According to r²SCAN, NiAu$_{6}$Zn$_{2}$ (space group C2/m, no. 12) has a cell volume per atom of 15.9 Å³ per atom.

According to r²SCAN, TlTaTeO$_{6}$ (space group P312, no. 149) has a cell volume per atom of 16.7 Å³ per atom.

At the r²SCAN level, Mg$_{3}$BiN (space group C2/m, no. 12) shows a cell volume per atom of 19.4 Å³ per atom.

According to r²SCAN, AuGeS (space group Pmn2$_{1}$, no. 31) has a cell volume per atom of 20.2 Å³ per atom.